Computed values

Q: What does r²SCAN give for Ni2HoBaO5 in P4/mmm, no. 123 (remark: 4f moments left out)?
A: The net magnetization is 0.0 μB per atom.

Q: What does r2SCAN+rVV10 give for S3O8 in P1, no. 1?
A: The formation energy from the elements is -1.1 eV/atom.

Task: estimate the GGA-PBEsol result for Ta2GaC MAX phase in P63/mmc.
Answer: square-wire resistivity ρ (w = 8 nm, T = 300 K) 23.9 uOhm cm

Task: estimate the PBEsol, harmonic result for BiLiSb2 in P4/mmm, no. 123.
Answer: lowest zone-centre optic phonon wavenumber calculated with PBEsol (negative when imaginary) 23 cm^-1, highest Γ-point phonon frequency without LO-TO splitting (PBEsol) 287 cm^-1, lowest cell-doubling zone-boundary phonon frequency from PBEsol (imaginary frequencies given as negative) 10 cm^-1, most negative imaginary-mode wavenumber calculated with the PBEsol functional (0 if none) 0 cm^-1, maximum lattice vibrational frequency at the PBEsol level 287 cm^-1 and mean vibrational frequency calculated with the PBEsol functional 117 cm^-1

Q: What does r2SCAN+rVV10, harmonic give for LaSr2N2 in P-3m1, no. 164?
A: The minimum optical phonon frequency at q = 0 (r2SCAN, imaginary given as negative) is -13 cm^-1, the maximum Γ-point phonon frequency ω_max (r²SCAN, no non-analytic term correction) is 468 cm^-1, the r2SCAN frequency of the softest cell-doubling mode (imaginary shown as negative) is -12 cm^-1, the most negative vibrational frequency with the r2SCAN meta-GGA (0 if all frequencies are real) is -13 cm^-1 and the ω_max (r2SCAN) is 468 cm^-1.

Task: estimate the HSE result for Al2O2Te in Cmc21.
Answer: computed bandgap energy 1.5 eV

Q: What does r²SCAN give for Th2YbLa2 in R-3m, no. 166 (remark: the magnetic order is undecided)?
A: The maximum local moment m_max is 0.11 μB, the magnetization is 0.03 T, the absolute spin polarisation at the Fermi level is 1 % and the energetic preference for ferromagnetism over the lowest-lying alternative ordering is 3.3 meV per magnetic atom.

Task: estimate the r2SCAN+rVV10 result for In2RbAsF6 in F-43m, no. 216.
Answer: net magnetization 0.0 μB per atom

Task: estimate the r²SCAN result for Mo3Ti2S10 in P3m1, no. 156.
Answer: width of the hyperbolic energy window 0.00 eV, difference in %R between polarizations (λ = 633 nm) 7 points and red-green coordinate a* minus yellow-blue coordinate b* 12

Q: What does r2SCAN+rVV10 give for TiZnCu2S4 in I-4, no. 82?
A: The computed bandgap energy is 0.9 eV.

Task: estimate the r²SCAN result for Cs3P11 in R32, no. 155.
Answer: formation energy from the elements -0.4 eV/atom

Q: What does GGA-PBEsol give for NbTiB2Cl2 in P3m1, no. 156?
A: The volumetric mass density is 4.48 g/cm³ and the DOS at the Fermi level is 0.32 per eV per atom.

Task: estimate the r²SCAN result for Al3Ga2Li in P4/mmm, no. 123.
Answer: net magnetization 0.0 μB per atom

Q: What does r²SCAN give for TiWSi in I4mm?
A: The net magnetization is 0.0 μB per atom.

Q: What does r2SCAN+rVV10 give for lanthanum diarsenide (LaAs2) in P1, no. 1?
A: The formation energy from the elements is -1.2 eV/atom.

Q: What does GGA-PBEsol give for Y3Tc in Pnma?
A: The PBEsol orientation-averaged coefficient of linear thermal expansion α at room temperature in the full quasiharmonic approximation is 9.0 ×10⁻⁶ K⁻¹ and the degree of compensation of positive thermal expansion by NTE modes at room temperature, calculated with PBEsol is 0.0 %.

Task: estimate the r2SCAN+rVV10 result for Rb3In8 in I4/mmm.
Answer: signed spin polarisation of the current (majority +, minority −) 0.0 %, root-mean-square Fermi speed ⟨v_F²⟩^(1/2) 6.15 10⁵ m/s, minimum plasma frequency over all directions 1.88 eV, resistivity–MFP product 22.5 10⁻¹⁶ Ω m², minimum ρλ over the transport axes 17.2 10⁻¹⁶ Ω m² and ρ_0λ along the worst transport axis 58.3 10⁻¹⁶ Ω m²

Task: estimate the r2SCAN+D3 result for BiI2Br in Pnma, no. 62.
Answer: net magnetization 0.0 μB per atom

Q: What does r²SCAN give for Na2Li2Cu4S5 in R-3m?
A: The optical transmission window width above the lowest-energy plasmon is 1.40 eV, the width of the hyperbolic energy window is 1.43 eV, the CIELAB chroma is 25, the L* is 37, the redness (a*) is 25 and the color coordinate b* is -4.

Task: estimate the perturbation theory (r2SCAN) result for ordered Ge0.5Si0.5Sb0.5P1.5 in Pnma, no. 62 (temperature: 300, bands: hse06, carriers: holes, doping: 19).
Answer: ε_∞ used in AMSET 10.4

Task: estimate the r²SCAN result for Lu4N3 in Pm-3m, no. 221.
Answer: net magnetization 0.0 μB per atom

Task: estimate the r2SCAN+rVV10 result for CsAgS in Cmcm.
Answer: computed bandgap energy 2.3 eV

Task: estimate the r2SCAN+U result for Sc2MnNiO6 in R3, no. 146.
Answer: volumetric mass density 4.74 g/cm³ and energy relative to competing phases 42 meV/atom

Q: What does HSE give for CdThSe3 in Cmcm?
A: The computed smallest valence-to-conduction band separation at the same k-point is 1.64 eV.

Task: estimate the r2SCAN+rVV10 result for Sn3GaAu4Sb in R3m, no. 160.
Answer: volume per atom 22 Å³ per atom

Q: What does r²SCAN give for Zr2ThB6 in P6/mmm, no. 191?
A: The volume per atom is 11 Å³ per atom.

Task: estimate the HSE result for AlB4O6N in P63mc, no. 186.
Answer: computed bandgap energy 9.7 eV

Q: What does r2SCAN+rVV10 give for CrSeI in Pmmn, no. 59?
A: The hole effective mass in the heaviest direction is 3.13 m0, the energy separation between the highest and second-highest valence bands at the VBM k-point is 0.09 eV, the minimum energy separation to the next conduction band for states near the CBM is 0.00 eV and the minimum splitting between the top two valence bands near the VBM is 0.00 eV.

Task: estimate the r²SCAN result for Tl2Sr in P63/mmc, no. 194.
Answer: width of the hyperbolic energy window 0.00 eV, CIELAB chroma 7, L* 86, redness (a*) -2, color coordinate b* 6 and minimum plasma energy over polarizations 2.49 eV

Task: estimate the r²SCAN result for Zn2InBO3Br2 in R32, no. 155.
Answer: formation energy from the elements -1.6 eV/atom

Q: What does r2SCAN+rVV10 give for PdNa2P2O7 in P-1, no. 2 (spin polarisation off)?
A: The volumetric mass density is 3.31 g/cm³ and the atomisation energy per atom is 4.90 eV/atom.

Q: What does HSE give for ordered RbHg0.5Zn0.5P in P-6m2, no. 187?
A: The computed bandgap energy is 0.3 eV.